First-principles data

Task: estimate the r²SCAN-L result for MgHfPd2 in Fm-3m (+2% biaxial strain in the (111) plane).
Answer: mean atomic volume 17 Å³/atom

Task: estimate the DFT (r2SCAN) result for zincblende SnGe (ε_biax = -0.75% in the (110) plane).
Answer: mean atomic volume 28 Å³/atom

Q: What does GFN1-xTB (tight binding) give for trigonal GeSiC in P3m1 (at a pressure of 12 GPa)?
A: The mean atomic volume is 14 Å³/atom.

Task: estimate the HISS result for tetragonal W2V in I4/mmm.
Answer: mean atomic volume 15 Å³/atom

Q: What does hybrid DFT (HSE06) give for monoclinic FeRbSe2 in C2/c (ε_biax = +1.6% in the (010) plane)?
A: The mean atomic volume is 32 Å³/atom.

Q: What does r²SCAN+D3(BJ) give for tetragonal Nb3Te2 in I4/mmm (ε_biax = -1% in the (001) plane)?
A: The mean atomic volume is 22 Å³/atom.

Task: estimate the PET-OMAD-S (machine-learned potential) result for trigonal AlScYN3 in P3m1 (under uniaxial strain of +1.6% in the [1-100] direction).
Answer: mean atomic volume 11 Å³/atom

Q: What does vdW-DF2 give for orthorhombic Zn2SrO3 in Immm?
A: The mean atomic volume is 13 Å³/atom.